At the r²SCAN level, MgCr5TeSe7 [R3m] shows a mass per unit volume of 5.136 g/cm3, an average nearest-neighbor distance ⟨dNN⟩ of 2.537 angstrom, a cell parameter a of 7.632 angstrom, a lattice parameter c of 18.55 angstrom, a mean nearest-neighbour (NN) distance of tellurium for a coordination number of 4 of 2.709 angstrom and a mean nearest-neighbour (NN) distance of selenium for a coordination number of 4 of 2.551 angstrom.
According to LDA, orthorhombic ruthenium cobalt silicide RuCo3Si8 [Fmmm, No. 69] has a density of states within about 0.4 eV of the Fermi energy of 0.442 states/eV per atom.
At the HSE06+D3(BJ) level, a neutral Te vacancy (site 1 of 5) in Sb6STe8 [Cm] (30-atom cell, from the pure elements) (remark: doubtful: it includes the strain energy of another functional's geometry) shows a formation energy of 1.89 eV.
At the r²SCAN level, an O_{Cl} center in cubic rubidium silver cobalt chloride Rb2AgCoCl6 [Fm-3m, No. 225] (1 of 24 replaced) (remark: doubtful: the run may have ended in a false, metastable or unconverged electronic or spin state) shows a total spin moment ms of the cell of 9 μ_B and a maximum spin magnetic moment on a single atom of 2.296 μ_B.
At the vdW-DF level, the (11-20) surface of Ba2CuZn [R3m] (4.5 Å film) shows a work function Φ of 1.22 eV.
According to PBEsol+DMFT, a Co_{Pt} center in tetragonal Pt-In compound PtIn6 [P4/mmm, No. 123] (1 of 4 replaced) has a largest paramagnetic-state d-shell local moment at long times of 0.352 μ_B and a maximum instantaneous local moment of a d shell of 1.424 μ_B.
At the HSE level, the (11-20) surface of Y4SeS2 [R-3m] (9.6 Å film) shows a work function Φ of 2.73 eV.
At the LDA level, the (100) surface of SrPd2Ge2 [I4/mmm] (8.7 Å film) shows a work function Φ of 4.09 eV.
At the PET-MAD-S 1.6 (machine-learned potential) level, monoclinic In6NSb3As2 [Cm, No. 8] shows a volume per atom of 28.7 Å^3/atom.
At the GW (G0W0@r2SCAN) level, a Zn_{Mg}⁰ center in orthorhombic ordered Mg0.4Hg0.2Zn0.4Te [Imm2, No. 44] (cell size N_atoms = 30) shows a calculated largest eigenvalue gap in the neighborhood of the Fermi level of 1.758 eV and a calculated ε(lowest unoccupied) − ε(highest occupied) of 1.758 eV.
According to optPBE-vdW, tetragonal Ti-Ni-Al compound Ti2NiAl(100) surface [I4/mmm, No. 139] (10.3 Å thick film) (remark: doubtful: it includes the strain energy of another functional's geometry) has a surface energy σ of 1.84 J/m².
At the HSE level, the (100) surface of Cd5STe4 [I-4m2] (9.0 Å film) shows a calculated smallest direct gap of 2.021 eV.
According to optB88-vdW, an I_{Te} center (site 2 of 3) in trigonal SbTe [P-3m1, No. 164] (1 of 24 replaced) (remark: doubtful) has an energy of substitution of -0.09 eV.
At the r²SCAN level, LuCo2Ge2 [I4/mmm] shows an enthalpy of formation of -0.51 eV per atom.
According to vdW-DF-cx, a neutral Sc-on-In antisite (site 1 of 2) in ScInAlN3 [P3m1] (36-atom cell, from the pure elements) (remark: doubtful: it includes the strain energy of another functional's geometry) has a formation energy of -4.10 eV.
At the r2SCAN-L level, S substituting for Se (5-fold site) in SrYAgSe3 [Cmcm] (1 in 18) (remark: doubtful: it includes the strain energy of another functional's geometry) shows an energy of substitution of -0.21 eV.
According to GGA-PBEsol, tetragonal Mn-Ru-In-Sn compound MnRuIn2Sn2 [P4212, No. 90] has a density of states within about 0.4 eV of the Fermi energy of 0.593 states/eV per atom, a degree of spin polarisation around EF of -14.78 %, a maximum spin magnetic moment on a single atom of 2.842 μ_B and a mixing enthalpy with respect to P4/mbm RuInSn and P4/mbm MnInSn of -21.06 meV/atom.
At the GGA-PBEsol level, a Pt_{Cu} center in β-CuPd (1 of 16 replaced) (remark: doubtful) shows a density of states within about 0.4 eV of the Fermi energy of 1.008 states/eV per atom.
At the GGA-PBEsol level, a Zr_{Ta} center in rhombohedral hafnium tantalum vanadium carbide Hf2Ta2V3C7 [R-3m, No. 166] (16.7% Zr-doped) shows a density of states within about 0.4 eV of the Fermi energy of 0.399 states/eV per atom.
At the r²SCAN level, a V_{Ga}⁰ center (next to 1 Au, 6 Ga and 7 Ru) in orthorhombic Ru-Au-Ga compound Ru5AuGa6 [Immm, No. 71] (cell size N_atoms = 24) shows a density of states within about 0.4 eV of the Fermi energy of 0.746 states/eV per atom.
At the BEEF-vdW level, a Ni_{Hf} center in cubic trihafnium tetranitride [I-43d, No. 220] (1 of 12 replaced) (remark: doubtful: the moment doesn't fit the electron count, so bands are partly filled on this k-mesh) shows a calculated largest eigenvalue gap in the neighborhood of the Fermi level of 0.236 eV and a calculated ε(lowest unoccupied) − ε(highest occupied) of 0.000 eV. Measurements on undoped Hf3N4 (cubic (c-Hf3N4), I-43d) find a band gap of 1.8 eV.
At the GGA-PBEsol level, a (10-10) film of GaF3 (about 7 Å thick, with H for the outermost F) shows an EA of 3.49 eV.
At the r2SCAN+D3(BJ) level, monoclinic ordered In0.75Ga0.25Se0.5S0.5 [Cm, No. 8] shows a cell parameter a of 11.26 angstrom, a b-axis lattice constant of 3.912 angstrom, a mass per unit volume of 5.346 g/cm3, an average nearest-neighbor distance ⟨dNN⟩ of 2.523 angstrom, a β angle of the conventional unit cell of 110.4 degrees and a mean nearest-neighbour (NN) distance of indium for a coordination number of 4 of 2.642 angstrom.
At the HSE level, zinc-blende GaAs [F-43m] shows a calculated largest eigenvalue gap in the neighborhood of the Fermi level of 1.532 eV and a calculated ε(lowest unoccupied) − ε(highest occupied) of 1.532 eV. In experiments on it, the band gap is 1.35 eV (ZnS type, 298 K).